Crystal & Symmetry & Functional & Result \\
\hline
Ba2La2ZnW2O12 & R-3 & r2SCAN & bulk elastic modulus 114 GPa \\
GaRuO4 & P21/c & r2SCAN & volumetric mass density 6.29 g/cm³; decomposition energy (negative if stable) 5 meV/atom; cohesive energy 4.88 eV atom⁻¹ \\
Nb3B4 & Immm & anisotropic Eliashberg theory in r²SCAN & superconducting transition temperature from anisotropic Eliashberg theory in r2SCAN, including any correction for spin-orbit coupling 0.3 K \\
shandite-type Ni3Sn2S2 & - & r²SCAN+rVV10 & net spin moment 0.0 μ_B/atom \\